First-principles data

[DFT (r2SCAN)] double perovskite Ba2ScNbO6 (#225), (1 1 1)-oriented surface, a half-occupied layer of Sc termination above BaO3: E_surf = 1.6 J/m²
[DFT (r2SCAN)] Na2BaMg(PO4)2 (P-3), (10-10) surface, ending in half a plane of BaMg over O: E_surf = 1.1 J/m²
[DFT (r2SCAN)] Y3CuAl3 (#12), (0 1 0)-oriented surface, Y3CuAl3 termination above Y3CuAl3: E_surf = 1.4 J/m²
[DFT (r2SCAN)] La3Ni3Zn (#63), (0 1 0)-oriented surface, 2 La termination above Ni: E_surf = 0.9 J/m²
[DFT (r2SCAN)] perovskite SmNiO3 (#62), (1 2 1)-oriented surface, O termination above 4 O and 2 Sm: E_surf = 1.7 J/m²
[DFT (r2SCAN)] monoclinic Sr2ScSbO6, (1 0 -1)-oriented surface, O termination above O and O: E_surf = 1.5 J/m²
[DFT (r2SCAN)] MnPd7 (Cmmm), (110) surface, ending in half a plane of Pd over Pd, Pd, Pd and Mn: E_surf = 1.8 J/m²
[r²SCAN+rVV10] C8H12MgN2O8 (P21/c), (001) surface, ending in half a plane of O over H, 2 H, O, C, CHO, CH2N, MgC2O2, CH2N, CHO, C, O, 2 H, H, 2 O and H: E_surf = 0.3 J/m²